Formula  Space group  Theory  Theoretical least direct gap [eV]  expt.
Y2GeS4  Fd-3m  r²SCAN  1.59  -
copper metaphosphate  C2/c  GGA-PBEsol  1.48  -
LuTeF  P6_3/mmc  HSE  1.69  -
2H-lead iodide  -  HSE  3.09  band gap = 2.3 eV (hexagonal, 300 K, direct)
Mg5TeO6(TeO3)2  R3  HSE  4.90  -
BeSiO3  Aem2  r²SCAN  6.58  -
TlRu2O4(PO4)  C2  r²SCAN  0.53  -
Sr2As2O2Se3  C2/c  HSE  2.28  -
PbThO3  P2_1/m  HSE  3.90  -
TlLuSe2  R-3m  GGA-PBE  1.75  -
Hf2N2S  P6_3/mmc  HSE  2.94  -
Cs12Cu11O12  C2  r²SCAN  0.66  -